Calculated properties

An O atom (bonded to 1 In and 2 Ga; 2.83 Å from the defect) at interstitial H (charge -1; as a hydroxyl; nearest metals Ga at 2.5 Å, Ga at 2.5 Å, Ga at 2.6 Å, Ga at 2.6 Å and Ga at 2.9 Å) in non-crystalline In-Ga oxide of metal composition In:Ga = 1:5 was studied in HSE06 on r2SCAN geometries (remark: such values missed their lab check; a learned potential made the glass; metals trap two of the electrons, and in HSE06 such forms are almost never as stable as charge +1; includes a lasting rearrangement of the glass), where its ¹⁷O quadrupolar coupling constant C_Q equals 5.80 MHz.

An O atom (bonded to 3 Ga at 1.85 to 1.94 Å) in In-Ga-Zn oxide (amorphous, 2:3:1 metal atomic ratio) (quenched, defect-free, sample ID 5) was studied in r²SCAN (remark: such values missed their lab check; a learned potential made the glass), where its ¹⁷O quadrupolar coupling constant C_Q equals 6.55 MHz and its EFG asymmetry parameter η equals 0.53.

Within r²SCAN, an O atom (bonded to 2 In and 1 Ga at 1.85 to 2.16 Å) in non-crystalline In-Ga oxide of metal composition In:Ga = 1:2 (quenched, defect-free, sample ID 5) (remark: such values missed their lab check; a learned potential made the glass) is found to have a ¹⁷O quadrupolar coupling constant C_Q of 6.05 MHz and an EFG asymmetry parameter η of 0.09.

Within HSE06 on r2SCAN geometries, an O atom (bonded to 2 Ga and 1 Zn; 3.24 Å from the defect) at an O vacancy (charge +2; the missing O was bonded to 2 Ga and 1 Zn; nearest metals Ga at 1.8 Å, Zn at 2.4 Å, Ga at 2.5 Å, Ga at 3.2 Å and Ga at 3.5 Å) in non-crystalline Ga-Zn oxide of metal composition Ga:Zn = 5:1 (remark: such values missed their lab check; a learned potential made the glass) is found to have a ¹⁷O quadrupolar coupling constant C_Q of 4.80 MHz.

Within HSE06 on r2SCAN geometries, an O atom (bonded to 1 Ga and 2 Zn; 3.23 Å from the defect) at interstitial H (charge -1; as a hydroxyl; nearest metals Zn at 2.5 Å, Zn at 2.6 Å, Zn at 2.7 Å, Zn at 2.8 Å and Zn at 2.9 Å) in non-crystalline Ga-Zn oxide of metal composition Ga:Zn = 1:5 (remark: such values missed their lab check; a learned potential made the glass; metals trap two of the electrons, and in HSE06 such forms are almost never as stable as charge +1; includes a lasting rearrangement of the glass) is found to have a ¹⁷O quadrupolar coupling constant C_Q of 3.69 MHz.

An O atom (of a hydroxyl; neighbours Ga at 2.00 Å (which has 3 O), Zn at 2.07 Å (5 O), Zn at 2.23 Å (4 O); H at 0.986 Å; 0.99 Å from the defect) at interstitial H (charge -1; as a hydroxyl; nearest metals Zn at 2.4 Å, Ga at 2.4 Å, Ga at 2.4 Å, Zn at 2.5 Å and Ga at 2.6 Å) in non-crystalline Ga-Zn oxide of metal composition Ga:Zn = 2:1 was studied in LAK on r2SCAN geometries (remark: such values missed their lab check; a learned potential made the glass; metals trap two of the electrons; includes a lasting rearrangement of the glass), where its ¹⁷O quadrupolar coupling constant C_Q equals -5.09 MHz and its EFG asymmetry parameter η equals 0.62.

An O atom (bonded to 2 In and 1 Ga; 3.94 Å from the defect) at an O vacancy holding one H (charge -1; as H on metal; the missing O was bonded to 3 In and 1 Zn; nearest metals In at 1.7 Å, Zn at 1.7 Å, In at 2.1 Å, In at 2.5 Å and Ga at 3.6 Å) in InGaZnO$_4$ in the amorphous state was studied in r²SCAN (remark: such values missed their lab check; a learned potential made the glass; it may ionize in a larger cell; metals trap two of the electrons, and in HSE06 such forms are almost never as stable as charge +1), where its ¹⁷O quadrupolar coupling constant C_Q equals 5.35 MHz and its EFG asymmetry parameter η equals 0.54.

Within r²SCAN, an O atom (bonded to 3 In; 3.08 Å from the defect) at interstitial H (charge -1; as H on metal; nearest metals Ga at 1.7 Å, In at 1.9 Å, Ga at 3.0 Å, In at 3.2 Å and In at 3.4 Å) in non-crystalline In-Ga oxide of metal composition In:Ga = 2:1 (remark: such values missed their lab check; a learned potential made the glass; the structure isn't a minimum in HSE06; usually not the lowest form at this charge) is found to have a ¹⁷O quadrupolar coupling constant C_Q of 5.43 MHz and an EFG asymmetry parameter η of 0.40.

Within HSE06 on r2SCAN geometries, an O atom (bonded to 2 In and 1 Zn; 3.58 Å from the defect) at interstitial H (charge -1; as H on metal; nearest metals Zn at 1.7 Å, Zn at 2.0 Å, In at 2.0 Å, In at 2.8 Å and Zn at 3.3 Å) in non-crystalline In-Zn oxide of metal composition In:Zn = 1:2 (remark: such values missed their lab check; a learned potential made the glass; it may ionize in a larger cell; usually not the lowest form at this charge) is found to have a ¹⁷O quadrupolar coupling constant C_Q of 4.72 MHz.

Within HSE06 on r2SCAN geometries, an O atom (bonded to 2 In and 2 Zn; to 3 In and 2 Zn without the defect; 2.83 Å from the defect) at an O vacancy with one H 2.8 Å away (charge -1; as H on metal; the missing O was bonded to 3 In; the metals nearest to the vacant site are In at 1.4 Å, Zn at 2.0 Å, Zn at 2.4 Å, In at 2.5 Å and Zn at 3.2 Å) in non-crystalline In-Zn oxide of metal composition In:Zn = 2:1 (remark: such values missed their lab check; a learned potential made the glass; the structure isn't a minimum in HSE06; it may ionize in a larger cell; metals trap two of the electrons, and in HSE06 such forms are almost never as stable as charge +1) is found to have a ¹⁷O quadrupolar coupling constant C_Q of 5.28 MHz.

An O atom (bonded to 3 Ga; 3.81 Å from the defect) at an O vacancy (charge +2; the missing O was bonded to 2 Ga; nearest metals Ga at 2.5 Å, Ga at 2.9 Å, Ga at 3.2 Å, Ga at 3.4 Å and Ga at 3.6 Å) in Ga$_2$O$_3$ in the amorphous state was studied in LAK on r2SCAN geometries (remark: such values missed their lab check; a learned potential made the glass; includes a lasting rearrangement of the glass), where its ¹⁷O quadrupolar coupling constant C_Q equals 5.71 MHz.

An O atom (bonded to 3 Ga and 1 Zn; 3.01 Å from the defect) at interstitial H (charge +1; as a hydroxyl; nearest metals Ga at 2.4 Å, Zn at 2.7 Å, Ga at 2.8 Å, Zn at 2.8 Å and Ga at 3.4 Å) in non-crystalline Ga-Zn oxide of metal composition Ga:Zn = 1:1 was studied in r²SCAN (remark: such values missed their lab check; a learned potential made the glass), where its ¹⁷O quadrupolar coupling constant C_Q equals -3.69 MHz and its EFG asymmetry parameter η equals 0.66.

Within r²SCAN, an O atom (bonded to 3 Ga; 3.72 Å from the defect) at interstitial H (charge +1; as a hydroxyl; nearest metals Zn at 2.5 Å, Ga at 2.5 Å, Ga at 2.6 Å, Zn at 2.6 Å and Ga at 2.7 Å) in In-Ga-Zn oxide (amorphous, 1:4:1 metal atomic ratio) (remark: such values missed their lab check; a learned potential made the glass) is found to have a ¹⁷O quadrupolar coupling constant C_Q of 5.27 MHz and an EFG asymmetry parameter η of 0.58.

Within HSE06 on r2SCAN geometries, an O atom (bonded to 3 In and 1 Zn; 2.74 Å from the defect) at an O vacancy (charge 0; the missing O was bonded to 2 In and 1 Ga; nearest metals In at 1.6 Å, Ga at 1.7 Å, In at 2.2 Å, In at 3.1 Å and Zn at 3.5 Å) in In-Ga-Zn oxide (amorphous, 3:1:1 metal atomic ratio) (remark: such values missed their lab check; a learned potential made the glass) is found to have a ¹⁷O quadrupolar coupling constant C_Q of 4.04 MHz.

An O atom (bonded to 3 Zn; to 4 Zn without the defect; 1.56 Å from the defect) at interstitial H (charge +1; as a hydroxyl; nearest metals Zn at 2.4 Å, Zn at 2.5 Å, Zn at 2.5 Å, Zn at 2.6 Å and In at 2.7 Å) in non-crystalline In-Zn oxide of metal composition In:Zn = 1:5 was studied in HSE06 on r2SCAN geometries (remark: such values missed their lab check; a learned potential made the glass; the sign means little, as η is near 1), where its ¹⁷O quadrupolar coupling constant C_Q equals -3.30 MHz.

An O atom (bonded to 2 In and 1 Ga; 2.44 Å from the defect) at an O vacancy holding two H (charge 0; as two H on metals; the missing O was bonded to 1 In, 1 Ga and 1 Zn; nearest metals Ga at 1.8 Å, Zn at 1.9 Å, In at 2.2 Å, Ga at 3.2 Å and Ga at 3.5 Å) in amorphous In-Ga-Zn oxide (In:Ga:Zn = 3:2:1) was studied in LAK on r2SCAN geometries (remark: such values missed their lab check; a learned potential made the glass), where its ¹⁷O quadrupolar coupling constant C_Q equals 4.50 MHz.